First-principles data

HSE06 gives Y6Ge2Te3Se (C2, #5) a volume of 27.1 Å³ per atom.
rVV10 gives CoTeI (Pmmn, #59) an energy of formation of -0.27 eV per atom.
r²SCAN predicts that BaLaNO (R3m, #160) ((10-10)-plane biaxial strain: +0.5%) has an energy relative to the unstrained cell of 0.301 meV/atom and a mean in-plane stress, positive in tension of 0.517 GPa.
PBEsol gives AgCdAsS4 (I-4, #82) a lowest optical phonon at the zone centre (negative if imaginary) of 51.46 cm⁻¹.
PET-MAD-S 1.6 (machine-learned potential) gives LiBa2AgSb2 (P-6m2, #187) an elastic constant C44 of 27.13 GPa, a Poisson's ratio (Hill average) of 0.201, a longitudinal speed of sound in a polycrystal of 3.650 km/s, a transverse speed of sound in a polycrystal of 2.233 km/s and an elastic Debye temperature of 231.7 K.
PET-OMat-S (machine-learned potential) predicts that SrCa3N4H2 (P1, #1) has a transverse speed of sound in a polycrystal of 3.161 km/s and an elastic Debye temperature of 417.4 K.
HSE06 gives InAl3PSb3 (Pmm2, #25) a lowest optical phonon at the zone centre (negative if imaginary) of 45.81 cm⁻¹.
PET-OMAD-S (machine-learned potential) predicts that Sr2CuO3 (Immm) (+2% biaxial strain in the (010) plane) (remark: without LO-TO splitting) has a top optical phonon of 560 cm⁻¹.